Task: estimate the r²SCAN+rVV10 result for the oxygen-vacancy–nitrogen complex near the interface of amorphous-SiO2-capped monolayer MoS2 (in the amorphous SiO2, 1.8 Å away from interface 1) (remark: one site in one model; not checked against measurements).
Answer: passivation reaction energy (negative = exothermic) with N2 molecules as the reservoir, EF at mid-gap of monolayer MoS2 -0.80 eV and passivation reaction energy (negative if exothermic) from NH3, releasing 3/2 H2 (Fermi level at mid-gap of monolayer MoS2) 0.19 eV

Task: estimate the PBEsol result for Y at the (10-11)[1-210] symmetric tilt grain boundary of hcp Ru (1 solute atom per 0.66 nm²) (remark: only its sign in r2SCAN was checked against measurements).
Answer: Rice-Wang embrittlement energy per solute atom, signed negative for embrittlers and positive for cohesion enhancers, solute not redistributed after cleavage -2.44 eV

Q: What does RPBE//rev-vdW-DF2 give for the formation of Rh(CO)2* and Cl* from RhCl(CO)2* on the Al/Rh-terminated RhAl(110) slab at an initial coverage of 15.8 Rh* per nm² (simulation cell of 1.01 nm² in the surface plane)?
A: The apparent activation barrier, referenced to the gas-phase reactant is -2.20 eV.

Task: estimate the r2SCAN result for rhenium (Re) in P63/mmc, no. 194 ((0001)[2-1-10] shear loading, all other σij = 0) (remark: this method missed its lab check; in r2SCAN the structure is unstable, or nearly so, even before it's strained; earlier instabilities weren't tested).
Answer: theoretical shear strength at the first true-stress peak 17.0 GPa and τ_ideal/G 0.103

Task: estimate the HSE06 at r²SCAN's lattice result for the complex formed by O substituting for As and a Ga-on-As antisite defect in gallium arsenide (GaAs) (charge state +1, C1 symmetry) (remark: the ground state's spin is unsure; the cell may be too small).
Answer: O–Ga separation averaged over 3 neighbours of the defect's oxygen atom (64-site supercell, single-k-point sampling) 1.985 angstrom

Task: estimate the transition-state theory with Eckart tunneling on r²SCAN-D4//ωB97X-D3(BJ) result for the gas-phase abstraction Ti(CH3CH(CH3)O)4 + H → Ti(CH3CH(CH3)O)3(CH3C(CH3)O) + H2 (remark: not checked against measurements).
Answer: log10 k at 100 °C (high-pressure limit, k in cm³ molecule⁻¹ s⁻¹) -8.8, log10 k at 200 °C (high-pressure limit, k in cm³ molecule⁻¹ s⁻¹) -8.9, log10 k at 300 °C (high-pressure limit, k in cm³ molecule⁻¹ s⁻¹) -9.1 and log10 k at 400 °C (high-pressure limit, k in cm³ molecule⁻¹ s⁻¹) -9.2

Task: estimate the binary-encounter-Bethe (BEB) theory on G0W0 levels//ωB97X-D3(BJ) result for gaseous MoHF3 (name: trifluorohydridomolybdenum) (remark: not checked against measurements).
Answer: ionization rate constant Kiz for Maxwellian electrons at Te = 2 eV 1e-16 m³/s, ionization rate constant Kiz for Maxwellian electrons at Te = 3 eV 9.7e-16 m³/s, ionization rate constant Kiz for Maxwellian electrons at Te = 5 eV 7.5e-15 m³/s and ionization rate constant Kiz for Maxwellian electrons at Te = 10 eV 4.6e-14 m³/s

Task: estimate the r²SCAN with a full core hole result for an O atom (neighbours Ga at 1.85 Å (which has 4 O), Ga at 1.87 Å (4 O), Zn at 1.90 Å (4 O)) in a-In–Ga–Zn–O with cation ratio In:Ga:Zn = 1:1:2 (defect-free quenched configuration #7, spectral broadening 1 eV, measured ZnO peak used as the energy calibration standard) (remark: such values missed their lab check; a learned potential made the glass).
Answer: O K-edge onset energy (σ = 0.25 Mb) 532.58 eV, E_centroid (O K-edge XAS, 528–548 eV) 538.57 eV, position of the 1st of 2 absorption peaks at the O K edge 535.4 eV and photon energy of O K-edge absorption peak 2 of 2 546.0 eV